Task: estimate the a mean-field microkinetic model on r²SCAN+rVV10//rev-vdW-DF2 (worse than guessing on published processes) result for thermal ALD of RhAl on Al/Rh-terminated RhAl(110) from RhCp(CO)2, then Al(CH3)3, then H2 (doses: 10 Pa for 2 s then 100 Pa for 10 s then 100 Pa for 10 s, with 5 s purges) (remark: this model missed its lab check; the model has no sink for the precursor's carbon, so any that stays limits growth; growth, off the film's composition; the amount may depend on the film's assumed reach; the co-reactant alone keeps depositing its own metal).
Answer: net Al growth per cycle (400 °C) 28 atoms/nm² and net Rh growth per cycle (400 °C) 8.1 atoms/nm²

Task: estimate the ωB97M-V//r²SCAN+rVV10 result for POCl3 adsorbed on α-cristobalite SiO2(101) with 4.9 single silanols per nm² (coverage 0.61 per nm², intact) (remark: the same calculation in r2SCAN+rVV10 missed its lab check).
Answer: adsorption energy (negative if bound) -0.71 eV

Task: estimate the RPBE//r²SCAN+rVV10 result for the reaction HCl(g) → Cl(surface) + 1/2 H2(g) on bare Ni(111) following chlorine adsorption, 6.4 × 10¹⁴ cm⁻² Cl added (0.62 nm² cell) (remark: r2SCAN+rVV10 missed its lab check; its electronic state is in doubt).
Answer: mean reaction energy (from zero up to this coverage) -0.76 eV

Q: What does r²SCAN+rVV10 give for the clean monoclinic ZrO2(-111) surface after O-to-S exchange at 10.5 sites per nm² (1.33 nm² cell) (remark: a rebuilt layer, which a real surface needn't reach)?
A: The highest occupied level of the slab's upper half (relative to vacuum) is -6.77 eV and the lowest unoccupied level of the slab's upper half (relative to vacuum) is -4.74 eV.

Q: What does PBEsol ΔSCF on r²SCAN+rVV10 geometries give for an N atom (in C6H18N3Sn; bonded to 2 C and Sn) of reacted Sn(NMe2)4 (split into C6H18N3Sn (on Ti) and C2H6N (on Ti)) on bare TiN(100) surface (coverage 0.86 per nm²) (remark: its lab check passed, but had no case like this; other products may be lower; the hole is probably overscreened in this small cell; a charge-transfer final state, so the main line may lie higher)?
A: The core-level N 1s binding energy (from the Fermi level, calibrated to one measured line) is 398.57 eV and the core-level N 1s binding-energy shift (relative to the substrate's own line) is 1.14 eV.

Q: What does rev-vdW-DF2 give for atomic Si adsorbed on Rh(111)?
A: The net Bader charge on the adsorbate is 0.81 e, the work function change on adsorption (one adsorbate per 1.01 nm²) is -0.13 eV and the highest harmonic wavenumber of the adsorbate is 332 cm-1.

Task: estimate the rev-vdW-DF2//r²SCAN+rVV10 result for imidazole adsorbed on a-HfO2 slab with 6.7 surface OH per nm² (1.19 nm² cell) (remark: not checked against measurements; one patch of a glass that a learned potential made).
Answer: molecular adsorption energy (negative if bound) -1.34 eV

Task: estimate the PW6B95-D3(BJ)//ωB97X-D3(BJ) result for oxygen atom transfer between RhCl(CO) and N2O to give RhOCl(CO) and N2 in the gas phase (remark: the same calculation in ωB97M-V missed its lab check on activation energies).
Answer: activation enthalpy at 298 K (from separated reactants, triplet path) 86.1 kJ/mol

Task: estimate the r²SCAN result for the V_O+H complex in a-GaZnO with Ga:Zn = 1:5 (charge 0, with H bonded to Zn at 1.60 Å, Zn at 1.70 Å, and 2.72 Å from the nearest O) (remark: a learned potential made the glass).
Answer: Bader charge of H -0.40 e

Task: estimate the harmonic transition-state theory on RPBE//rev-vdW-DF2 result for the Ru(CH2CHCHCH2)(CO)3* fragmentation step giving Ru(CO)3* + CH2CHCHCH2* on an Ru(0001) slab.
Answer: log10 of the forward rate constant in s⁻¹ (200 °C) 10.1, log10 of the forward rate constant in s⁻¹ (300 °C) 10.6, log10 of the forward rate constant in s⁻¹ (400 °C) 11.0, log10 of the backward rate constant in s⁻¹ (300 °C, per site at unit coverages) 8.5 and log10 of the reaction probability per collision from the gas (300 °C) 0.0

Task: estimate the r²SCAN (VASP) result for Te_Si at the (111) intrinsic stacking fault in silicon [Fd-3m] (charge 0).
Answer: Bader charge of Te (on the site nearest the fault plane) -0.5 e, shortest Te-Si distance (on the site nearest the fault plane) 2.659 Å, displacement of Te off its site (on the site nearest the fault plane) 0.02 Å, Bader charge of Te (far from the fault) -0.5 e, shortest Te-Si distance (far from the fault) 2.659 Å and displacement of Te off its site (far from the fault) 0.00 Å

Q: What does HSE06 on r²SCAN geometries give for a Ga atom (bonded to 4 O; 3.12 Å from the defect) at interstitial H (charge -1; as H on metal; nearest metals Zn at 1.6 Å, Ga at 2.6 Å, Ga at 2.7 Å, Ga at 3.1 Å and Ga at 3.1 Å) in a-InGaZnO (In:Ga:Zn = 2:3:1) (remark: such values missed their lab check; a learned potential made the glass; usually not the lowest form at this charge)?
A: The quadrupole coupling C_Q of ⁷¹Ga is -20.6 MHz.